Computed values

Within GGA-PBEsol, Gd_Sc in thortveitite (Sc2Si2O7) (C2/m, No. 12) (on 1 of 8 sublattice sites) is found to have a substitution energy of 0.0 eV.
A (010) slab of intermetallic AuZn5 (P21/m, No. 11) (12.0 Å thick film) was studied in HSE (remark: doubtful: it includes the strain energy of another functional's geometry), where its surface energy γ equals 0.9 J/m^2.
Sn_Ge in InGeO3 (P-31m, No. 162) (on 1 of 6 sublattice sites) was studied in HSE, where its computed largest spacing between adjacent energy levels near the Fermi level equals 2.572 eV and its computed occupied-unoccupied gap equals 2.572 eV.
Within r²SCAN, intermetallic HfIrSn (Pnma, No. 62) is found to have an E_f of -0.6 eV per atom.
Within r²SCAN, Y2HfP3 (I4/mmm) is found to have a volume of 21 Å^3/atom.
Within r²SCAN+SOC, a (101) slab of intermetallic Ta3Al2 (P4/mbm, No. 127) (10.8 Å thick film) is found to have a DOS near EF (about ±0.2 eV) of 0.473 states/eV per atom.
the sodium thallium niobium oxide Na2TlNbO4 (I-42m, No. 121) was studied in GGA-PBEsol, where its median optical transition energy equals 6.798 eV.
Within HSE, YLu7C3N (Cm, No. 8) is found to have a computed Eg of 0.0 eV.